Simulation summary

trigonal Pb2CdI6 [No. 162], -0.75% biaxial strain in the (0001) plane
functional: DFT (LDA)
calculated direct band gap: 2.427 eV

hexagonal ScPtP [No. 187]
functional: DFT-r2SCAN
density of states N(E) averaged over approximately E_F ± 0.2 eV: 0.384 states/eV per atom
⟨v_F⟩: 5.396 10⁵ m/s

hexagonal LaIrZn [No. 187]
functional: DFT-r2SCAN
formation enthalpy: -0.61 eV per atom

tetragonal CsKH2I4 [No. 97]
functional: TPSSh
calculated band gap E_g: 4.66 eV

tetragonal ZrNbP [No. 139]
functional: DFT-r2SCAN
calculated band gap E_g: 0.00 eV

rhombohedral CoMnO3 [No. 146], on the lattice of CoNbO3
functional: MACE-MPA-0 (machine-learned potential)
remark: without LO-TO splitting
highest Γ-point phonon frequency: 529 cm⁻¹

α-Bi2SeO5 [Aem2], -0.8% uniaxial strain along [001]
functional: rVV10
lowest ω_opt(Γ) (< 0 if imaginary): 13.25 cm⁻¹

monoclinic Hg3PClI2 [No. 6]
functional: PET-MAD-S 1.6 (machine-learned potential)
bulk modulus B: 18 GPa

orthorhombic Nb3V [No. 63]
functional: DFT-PBEsol
Debye temperature from elastic constants: 228.0 K
observed: Nb0.75V0.25 (alloy, Im-3m): Debye temperature = 278 K (calorimetric)

Al2PSb [R3m], +2.4% biaxial strain in the (0001) plane
functional: PET-OMat-S (machine-learned potential)
elastic strain energy: 11.37 meV per atom
average in-plane stress (σ_xx + σ_yy)/2 (tensile > 0): 2.927 GPa

tetragonal BaZn2GaGe [No. 119], on the lattice of BaAu2GaGe
functional: DFT-HSE06
calculated band gap E_g: 0.00 eV

orthorhombic Y2RuP [No. 38]
functional: DFT-HSE06
formation enthalpy: -1.05 eV per atom

orthorhombic Ta5NbCd3Ag [No. 38]
functional: PET-MAD-S 1.6 (machine-learned potential)
formation enthalpy: 0.14 eV per atom

Hf2WTiSi4 [Pmm2], on the lattice of Nb2WTiSi4
functional: HSE12
density of states N(E) averaged over approximately E_F ± 0.2 eV: 0.413 states/eV per atom

trigonal KLiCdSe2 [No. 156]
functional: TM
remark: doubtful: the cell isn't fully relaxed
atomic volume: 25.6 Å³ per atom

L12 Ni3Mn
functional: LAK
remark: doubtful
⟨v_F⟩: 4.496 10⁵ m/s